First-principles data

Pm-3m HoHg(110) on I-42d CuAlS2(110) was studied in r2SCAN+rVV10, where its shortest film–substrate distance equals 2.72 Å and its interfacial dipole equals -0.72 eV.

a film of Ti(10-11) on Zn2SnO4(101) [spinel (111)] was studied in r2SCAN+rVV10, where its shortest film–substrate distance equals 1.86 Å and its interfacial dipole equals 0.78 eV.

a film of TiAl(101) on LaTaO4(001) was studied in r2SCAN+rVV10, where its shortest film–substrate distance equals 1.89 Å and its interfacial dipole equals 1.53 eV.

Within r2SCAN+rVV10, a film of TaTe4(110) on GaBO3(10-14) is found to have a shortest film–substrate distance of 3.03 Å and an interfacial dipole of -0.80 eV.